DFT results

| crystal | space group | theory | volume per atom [Å³/atom] |
|---|---|---|---|
| AgAu2Bi | No. 123 | r2SCAN meta-GGA | 21 |